First-principles data

Calculations on In on Si's site next to interstitial Cu in diamond cubic Si (space group Fd-3m) (charge 0, atom: Cu with 9 Si at 2.41 to 2.85 Å and 1 In at 2.69 Å, part of the defect) with r2SCAN ΔSCF (remark: such values missed their lab check, which had only other elements; one k-point can split like atoms by about 0.3 eV) yield a Cu 2p core-level binding energy shift relative to interstitial Cu in charge state +1 of -0.51 eV, an initial-state contribution to the Cu 2p core-level shift relative to interstitial Cu in charge state +1 of -0.52 eV and a final-state contribution to the Cu 2p core-level shift relative to interstitial Cu in charge state +1 of 0.01 eV. With r2SCAN ΔSCF, we obtain for W on Hf's site next to interstitial O in HfZrO4 (space group Pc) (polar orthorhombic phase, Hf and Zr in alternate (001) planes, charge 0, on the O site with 2 Hf at 2.04 to 2.13 Å and 1 Zr at 2.17 Å, atom: W with 7 O at 1.84 to 2.22 Å, part of the defect) (remark: such values missed their lab check, which had only other elements) a W 4f XPS chemical shift vs. W on the Hf site (q = +2) of -0.82 eV, an initial-state W 4f binding-energy shift with respect to the W_Hf defect with charge +2 of -0.79 eV and a core-hole screening contribution to the W 4f binding-energy shift with respect to substitutional W_Hf with charge +2 of -0.03 eV. Calculations on the gas-phase ion-pair formation e⁻ + n-C3F7OCH3 → CH3OCFCF2CF3⁺ + F⁻ + e⁻ (parent molecule: heptafluoropropyl methyl ether) with B2GP-PLYP-D3(BJ)//ωB97X-D3(BJ) (remark: not checked against measurements) yield a thermochemical threshold at 0 K of 9.11 eV. With r2SCAN+rVV10, we obtain for Al,Ta:Hf0.5Zr0.5O2, orthorhombic Pbcn, 12.5% Al + 12.5% Ta on cation sites (σ = 0, single SQS configuration, Hf12Zr12Al4Ta4O64) (remark: not checked against measurements) an energy difference from the polar Pca2_1 phase, E − E(Pca2_1) of 7.3 meV per formula unit. Calculations on hexagonal NbSi2 (monocrystalline with (10-11) top facet, current flow in the plane of that facet and normal to [-12-10], zero surface specularity) with r2SCAN + a Boltzmann size-effect model (remark: not checked against measurements; its bulk resistivity comes from a calculation that missed its lab check) yield a ρ(295 K) of a square wire, w = h = 5 nm of 71.4 micro-ohm cm, a ρ(295 K) of a square wire, w = h = 10 nm of 48.5 micro-ohm cm and a ρ(295 K) of a square wire, w = h = 20 nm of 37.1 micro-ohm cm. Calculations on (111) cleavage of Ca1 F2 (space group Fm-3m, cubic) (CaF2-type, interlayer spacing 1.57 Å at the cut, F termination on both faces) with r2SCAN meta-GGA yield a decohesion energy without relaxation at a separation of 1.05 Å beyond the equilibrium interplanar spacing of 0.716 J m-2, a decohesion energy without relaxation at a separation of 1.4 Å beyond the equilibrium interplanar spacing of 0.839 J m-2, a decohesion energy without relaxation at a separation of 1.9 Å beyond the equilibrium interplanar spacing of 0.930 J m-2, a decohesion energy without relaxation at a separation of 2.6 Å beyond the equilibrium interplanar spacing of 0.976 J m-2, a decohesion energy without relaxation at a separation of 3.6 Å beyond the equilibrium interplanar spacing of 0.992 J m-2 and an unrelaxed cleavage energy at full separation of 0.996 J m-2. With r2SCAN + a Boltzmann size-effect model, we obtain for Ca1 N1 Ni1 (space group P4_2/mmc, tetragonal) (single-crystalline, (110) top surface, I ∥ [1-10], specularity parameter p = 0 at all surfaces) (remark: not checked against measurements; its bulk resistivity comes from a calculation that missed its lab check) a resistivity at 295 K for a film thickness of 5 nm of 22.4 micro-ohm cm, a resistivity at 295 K for a film thickness of 10 nm of 12.8 micro-ohm cm and a resistivity at 295 K for a film thickness of 20 nm of 7.67 micro-ohm cm. Calculations on an O atom (bonded to 1 H at 0.97 Å and 2 Hf at 2.12 to 2.15 Å; bonded to the added H; 0.6 Å into the monoclinic HfO2 from the interface) at an O vacancy with added 2 H (charge +2; 0.9 Å into the monoclinic HfO2 from the interface) in a stack of amorphous SiO2 with a monoclinic HfO2(001) overlayer with HSE06 ΔSCF (remark: atoms' shifts narrowly missed their lab check; one small model of the interface) yield a ΔEB(O 1s) relative to the average inside defect-free monoclinic HfO2 of 2.43 eV. With scalar-relativistic CCSD(T), we obtain for the Be + Mo system (two neutral atoms in free space) (lowest-lying state found, measured from the free-atom dissociation limit) (remark: not checked against measurements) an interatomic potential at 1.4 Å of 6.345 eV, an interatomic potential at 1.5 Å of 4.367 eV, an interatomic potential at 1.6 Å of 3.052 eV, an interatomic potential at 1.8 Å of 1.242 eV, an interatomic potential at 2 Å of 0.098 eV and an interatomic potential at 2.2 Å of -0.465 eV. With harmonic transition-state theory on r2SCAN+rVV10//rev-vdW-DF2, we obtain for the bond scission of adsorbed SiHF that gives SiH* and F* on ruthenium (0001) (remark: the same calculation in rev-vdW-DF2 missed its lab check on barriers; a bond is so stretched that an adsorbate may be little more than its pieces; the barrier may be far too high, as the path may not begin at the reactant's lowest pose) a log10 k_fwd (s⁻¹) at 200 °C of -4.1, a log10 k_fwd (s⁻¹) at 300 °C of -1.1 and a log10 k_fwd (s⁻¹) at 400 °C of 1.0. With PBE0-D3(BJ)//ωB97X-D3(BJ), we obtain for the gas-phase dissociative electron attachment e⁻ + HOCH2CH2OH → HOCH2CH2O⁻ + H (parent molecule: ethylene glycol) (remark: not checked against measurements) a thermochemical threshold at 0 K of 2.13 eV. Calculations on MoF6 adsorbed on a full inhibitor layer of acetic acid (bound by AcOH + OH* → C2H3O2* + H2O; 5.4 per nm²) on amorphous Al2O3 with 7.2 OH/nm² (simulation cell cross-section 1.11 nm²) with rev-vdW-DF2//r2SCAN+rVV10 (remark: not checked against measurements; one patch of a glass that a learned potential made; the reference layer relaxed to a lower form; the slab has a lower form) yield an E_ads of the molecule (negative = bound) of -0.25 eV. With r2SCAN + T-matrix, we obtain for an indium atom occupying a silicon lattice site in zinc-blende GeSi (space group F-43m, cubic) (ordered model, q = -1) (remark: not checked against measurements; the real, disordered material conducts heat much less well) a resonant frequency of phonon–defect scattering of 2.0 THz. With r2SCAN meta-GGA, we obtain for substitutional Bi on the N site at the (10-10) IDB* in Al1 N1 (space group P6_3mc, hexagonal) (charge state 0) a Bader charge of Bi at the site nearest the fault plane of -2.17 e, a d_min(Bi–X) at the site nearest the fault plane, X = any neighboring atom of 2.362 Å, a QTAIM charge of Bi at a site remote from the fault of -2.13 e, a shortest bond length of Bi in the bulk-like region away from the fault of 2.388 Å and a relaxation volume at a bulk-like site far from the fault plane of 25.9 Å3. Calculations on one Ti atom on free-standing graphene with a trivacancy with rev-vdW-DF2 on r2SCAN+rVV10 geometries (remark: the same calculation in r2SCAN+rVV10 missed its lab check) yield an adsorption energy at the most stable site, relative to the isolated atom (positive = bound) of 8.30 eV and a ΔE_min (ref. adatom on pristine sheet) of -6.54 eV. With B2GP-PLYP-D3(BJ)//ωB97X-D3(BJ), we obtain for the dissociation of gaseous Mo(C6H6)(CO)2 into Mo(CO)2 and C6H6 (remark: not checked against measurements; a ground state's spin is unsure) a D_0 of 3.29 eV.